First-principles data

We ran r²SCAN on TaNbRu5Pt intermetallic in Pmm2 (ε_biax = -3% in the (001) plane) and found that its density of electronic states g(E) within roughly 0.2 eV on either side of the Fermi level is 0.949 states/eV per atom.

We ran GGA-PBE on NbMg intermetallic in Pm-3m and found that its density of electronic states g(E) within roughly 0.2 eV on either side of the Fermi level is 1.150 states/eV per atom and its average vF is 3.330 10⁵ m/s.

When strontium lead ruthenium oxide (SrPbRu2O6) in I-42m is calculated with GGA-PBEsol, the density of electronic states g(E) within roughly 0.2 eV on either side of the Fermi level is 0.548 states/eV per atom, the spin polarization ratio near the Fermi energy is -23.43 % and the maximum local spin moment is 0.817 μ_B.

We ran DFT-LDA on potassium yttrium indium phosphide (KYIn2P2) in Pmm2 (under 3 GPa pressure) and found that its density of electronic states g(E) within roughly 0.2 eV on either side of the Fermi level is 0.343 states/eV per atom.

We ran optB88-vdW on ordered SrGa1.5Al2.5 in P2 (-1.2% [001] uniaxial strain) and found that its density of electronic states g(E) within roughly 0.2 eV on either side of the Fermi level is 0.217 states/eV per atom.

We ran r²SCAN on ordered Sn0.4Si0.6 in Imm2 (lattice fixed to that of Ge2Si3) and found that its density of electronic states g(E) within roughly 0.2 eV on either side of the Fermi level is 0.075 states/eV per atom.

When europium lutetium chloride (EuLuCl6) in P-6 is calculated with GGA-PBEsol, the density of electronic states g(E) within roughly 0.2 eV on either side of the Fermi level is 0.953 states/eV per atom, the spin polarization ratio near the Fermi energy is 98.76 % and the maximum local spin moment is 6.159 μ_B.

We ran vdW-DF on tin silicide (Sn2Si) in Imma (-0.5% [010] uniaxial strain) and found that its density of electronic states g(E) within roughly 0.2 eV on either side of the Fermi level is 0.111 states/eV per atom, its strain energy is 0.185 meV atom⁻¹ and its tension-positive uniaxial stress is -0.347 GPa.

We ran GGA-PBEsol on FeCoPt2 intermetallic in R3m and found that its density of electronic states g(E) within roughly 0.2 eV on either side of the Fermi level is 1.145 states/eV per atom, its average vF is 3.151 10⁵ m/s, its spin polarization ratio near the Fermi energy is -47.78 %, its maximum local spin moment is 2.782 μ_B and its energy difference ΔE with respect to the Cmmm phase is 122.7 meV atom⁻¹.

We ran GGA-PBE on Au7In3 intermetallic in C2 and found that its density of electronic states g(E) within roughly 0.2 eV on either side of the Fermi level is 0.281 states/eV per atom.

We ran DFT-LDA on CaAg in Cmcm (+1% biaxial strain in the (001) plane, other dimensions held) and found that its density of electronic states g(E) within roughly 0.2 eV on either side of the Fermi level is 0.572 states/eV per atom and its average vF is 5.588 10⁵ m/s.

When ZrTiGe2Si2 in F222 (+1.5% biaxial strain in the (001) plane) is calculated with GGA-PBE, the density of electronic states g(E) within roughly 0.2 eV on either side of the Fermi level is 0.359 states/eV per atom, the strain energy is 5.786 meV atom⁻¹ and the mean in-plane stress σ∥ (positive = tensile) is 3.759 GPa.

We ran GGA-PBE on MnS in P63/mmc (at 5 GPa) and found that its density of electronic states g(E) within roughly 0.2 eV on either side of the Fermi level is 0.417 states/eV per atom and its maximum local spin moment is 2.438 μ_B. As measured, MnS (α, Fm-3m) at ambient pressure has an ordered moment of 5 μB (for Mn, 4.2 K).

When Cr3AlB4 in Pmmm (+3% uniaxial strain along [010], other dimensions held) is calculated with GGA-PBE, the density of electronic states g(E) within roughly 0.2 eV on either side of the Fermi level is 0.487 states/eV per atom.

When MoTaS2Se2 in P-6m2 (under +4.5% shear between [11-20] and [1-100]) is calculated with optB88-vdW, the density of electronic states g(E) within roughly 0.2 eV on either side of the Fermi level is 0.452 states/eV per atom.

We ran GGA-PBE on FeCoPtNi intermetallic in Pmmm (under 3 GPa pressure) and found that its density of electronic states g(E) within roughly 0.2 eV on either side of the Fermi level is 0.669 states/eV per atom, its spin polarization ratio near the Fermi energy is -51.21 % and its maximum local spin moment is 2.872 μ_B.

We ran rev-vdW-DF2 on Mn2PI in P3m1 and found that its density of electronic states g(E) within roughly 0.2 eV on either side of the Fermi level is 0.466 states/eV per atom, its average vF is 1.850 10⁵ m/s and its maximum local spin moment is 3.499 μ_B.

We ran PBE+D3(BJ) on CaIn2 intermetallic in P63/mmc (+1.5% equibiaxial strain in (10-10), other strain components zero) and found that its density of electronic states g(E) within roughly 0.2 eV on either side of the Fermi level is 0.174 states/eV per atom.

When CsCl-type TaMo (+1.5% equibiaxial strain in (111), other strain components zero) is calculated with revPBE, the density of electronic states g(E) within roughly 0.2 eV on either side of the Fermi level is 0.703 states/eV per atom, the average vF is 6.818 10⁵ m/s, the strain energy is 11.70 meV atom⁻¹ and the mean in-plane stress σ∥ (positive = tensile) is 6.724 GPa.

When MoN (molybdenum mononitride) in P-62m is calculated with GGA-PBEsol, the density of electronic states g(E) within roughly 0.2 eV on either side of the Fermi level is 0.815 states/eV per atom.

We ran r²SCAN on Ta3Hg intermetallic in Pm-3m and found that its density of electronic states g(E) within roughly 0.2 eV on either side of the Fermi level is 1.215 states/eV per atom and its average vF is 3.730 10⁵ m/s.

We ran GGA-PBEsol on Hf4ZrCN4 in R3m (+2.4% [1-100] uniaxial strain, lateral dimensions fixed) and found that its density of electronic states g(E) within roughly 0.2 eV on either side of the Fermi level is 0.303 states/eV per atom.

When ordered Hf0.5Zr0.5C in R-3m (ε_biax = +1% in the (0001) plane) is calculated with GGA-PBEsol, the density of electronic states g(E) within roughly 0.2 eV on either side of the Fermi level is 0.149 states/eV per atom, the strain energy is 4.005 meV atom⁻¹ and the mean in-plane stress σ∥ (positive = tensile) is 4.997 GPa.

When W2CuAl5 intermetallic in P4/mmm (+1.6% [100] uniaxial strain, lateral dimensions fixed) is calculated with GGA-PBEsol, the density of electronic states g(E) within roughly 0.2 eV on either side of the Fermi level is 0.125 states/eV per atom, the strain energy is 2.897 meV atom⁻¹ and the tension-positive uniaxial stress is 4.089 GPa.

When lead calcium vanadium oxide (PbCaV2O6) in P4/mmm is calculated with GGA-PBEsol, the density of electronic states g(E) within roughly 0.2 eV on either side of the Fermi level is 0.330 states/eV per atom and the spin polarization ratio near the Fermi energy is 9.66 %.

When Al3PNSb in Imm2 is calculated with PBE+D4, the density of electronic states g(E) within roughly 0.2 eV on either side of the Fermi level is 0.207 states/eV per atom.

When ruthenium silicide (RuSi2) in Fm-3m is calculated with GGA-PBE, the density of electronic states g(E) within roughly 0.2 eV on either side of the Fermi level is 0.778 states/eV per atom and the average vF is 5.427 10⁵ m/s.

When NbSi4C5 in I-4m2 is calculated with GFN1-xTB (tight binding), the density of electronic states g(E) within roughly 0.2 eV on either side of the Fermi level is 0.457 states/eV per atom.

We ran GGA-PBEsol on Ni3Cu4 intermetallic in I4/mmm and found that its density of electronic states g(E) within roughly 0.2 eV on either side of the Fermi level is 0.894 states/eV per atom, its spin polarization ratio near the Fermi energy is -39.85 % and its maximum local spin moment is 0.394 μ_B.

When HfSeTe in P-6m2 (ε_biax = -1.5% in the (0001) plane) is calculated with GGA-PBE, the density of electronic states g(E) within roughly 0.2 eV on either side of the Fermi level is 0.343 states/eV per atom.

When B11 TiCu is calculated with DFT-LDA, the density of electronic states g(E) within roughly 0.2 eV on either side of the Fermi level is 0.573 states/eV per atom and the average vF is 4.176 10⁵ m/s.

When a two-dimensional crystal of Al2Te3 (aluminum telluride) is calculated with GGA-PBEsol, the density of electronic states g(E) within roughly 0.2 eV on either side of the Fermi level is 0.259 states/eV per atom.